First-principles data

According to HSE06 on r2SCAN geometries, an In atom (bonded to 5 O; 3.93 Å from the defect) at interstitial H (charge -1; as H on metal; nearest metals Ga at 1.6 Å, Zn at 2.6 Å, Zn at 2.9 Å, Zn at 3.0 Å and Zn at 3.0 Å) in amorphous In-Ga-Zn oxide (In:Ga:Zn = 1:1:4) (remark: such values missed their lab check, which had only other elements; a learned potential made the glass; usually not the lowest form at this charge; the sign means little, as η is near 1) has a ¹¹⁵In C_Q of 264 MHz.
According to r2SCAN+rVV10, Al/Y co-doped ZrO2 (3.12/3.12 cat.%, antipolar o-phase, Pbca) with 1.56% of its O sites vacant for charge balance (fully relaxed Zr30AlYO63 supercell, one special quasi-random structure) has an average Bader charge per Al atom of 2.59 e, an average Bader charge per Zr atom of 2.69 e, an average Bader charge per Y atom of 2.25 e and an average Bader charge per O atom of -1.36 e.